First-principles data

transition-state theory on optB88-vdW//r²SCAN+rVV10 gives H2O adsorbed on a full inhibitor layer of butylphosphonic acid (bound by BuPO3H2 + OH* → PC4H10O3* + H2O; 3.4 per nm²) on a-SiO₂ (4.1 OH/nm²) (in-plane cell area 1.45 nm²) (remark: r2SCAN+rVV10 missed its lab check on layers' densities and losses; one patch of a glass that a learned potential made; the slab has a lower form) a Arrhenius activation energy of molecular desorption (250 °C) of 0.83 eV, a log10 of the rate constant of molecular desorption in s⁻¹ (150 °C) of 6.2, a log10 of the rate constant of molecular desorption in s⁻¹ (250 °C) of 8.1, a log10 of the rate constant of molecular desorption in s⁻¹ (350 °C) of 9.4 and a log10 of the rate constant of molecular desorption in s⁻¹ (450 °C) of 10.3.